Calculated properties

Formula; Space group; System; Functional; Remark; Result
orthorhombic NiSi; Pnma; Be diffusion by exchange with a vacancy, Si-site species + V_Si pair, cell setting b < a < c, chemical-potential range cut off by elemental precipitation or spontaneous vacancies, stability against other compounds not imposed; optB86b-vdW on r²SCAN geometries; "the same calculation in r2SCAN missed its lab check; diffusion in real samples may be far faster"; "Ni-rich activation energy for diffusion via equilibrium vacancies 1.82 eV; Si-rich activation energy for diffusion via equilibrium vacancies 2.81 eV"
alpha-GaN; -; Ge atom occupying a Ga lattice site paired with a missing Ga atom, total magnetic moment 3 μB for q = +1 and 2 μB for q = 0; r2SCAN; "the spin is unsure; such barriers missed their lab check, and real ones can be far lower"; Marcus barrier for hole capture in charge state 0 0.01 eV
clean Ag(111) surface after uptake of 20.8 H atoms/nm²; -; removal of one surface atom as Ag(g), 0.86 nm² surface cell; RPBE//r²SCAN+rVV10; "not checked against measurements; a rebuilt layer, which a real surface needn't reach; an upper bound"; energy required for removal at the least strongly held site found, any ligands being taken from the surface 2.22 eV
one In atom on free-standing pristine graphene, at 4% biaxial tension; -; -; RPBE on r²SCAN+rVV10 geometries; the same calculation in r2SCAN+rVV10 missed its lab check; "E_bind at the most favourable binding site, free-atom reference, positive when bound 0.73 eV; transition-state energy for penetration relative to the free atom 9.93 eV"